Formula  Space group  Theory  Bulk modulus [GPa]
cubic HgBe3S4  P-43m  PBEsol+D3(BJ)  91